Simulation summary

Task: estimate the LAK with a full core hole on r2SCAN geometries result for an O atom (neighbours In at 2.06 Å (which has 5 O), Zn at 2.07 Å (5 O), In at 2.19 Å (6 O), In at 2.55 Å (6 O)) in amorphous InGaZnO4 (cooled at 3 K/ps) (defect-free, quenched sample 6, 1 eV broadening, energy scale calibrated to ZnO's measured peak) (remark: such values missed their lab check; a learned potential made the glass).
Answer: O K-edge absorption threshold (taken at a cross-section of 0.25 Mb) 531.41 eV, normalized first moment of the O K-edge XAS spectrum over 528–548 eV 538.21 eV, photon energy of the 1st of 4 absorption maxima at the oxygen K edge 534.2 eV, position of the 2nd of 4 oxygen K-edge absorption peaks 536.7 eV, O K-edge photoabsorption peak location (no. 3 of 4) 543.0 eV and O K-edge NEXAFS peak position (4th of 4) 544.8 eV

Q: What does r2SCAN with half a core hole give for an O atom (neighbours Ga at 1.89 Å (which has 5 O), Ga at 1.90 Å (4 O), Zn at 2.02 Å (4 O), Zn at 2.09 Å (4 O); 3.89 Å from the defect) at an O vacancy (charge +2; the missing O was bonded to 2 Ga and 2 Zn; nearest metals Ga at 2.1 Å, Ga at 2.3 Å, Zn at 2.4 Å, Zn at 2.7 Å and Ga at 3.6 Å) in gallium zinc oxide (amorphous, 2 Ga per 1 Zn) (1 eV broadening, energy scale calibrated to ZnO's measured peak) (remark: such values missed their lab check; a learned potential made the glass)?
A: The O K-edge absorption threshold (taken at a cross-section of 0.25 Mb) is 532.91 eV, the normalized first moment of the O K-edge XAS spectrum over 528–548 eV is 539.27 eV, the photon energy of the 1st of 2 absorption maxima at the oxygen K edge is 536.8 eV and the position of the 2nd of 2 oxygen K-edge absorption peaks is 539.6 eV.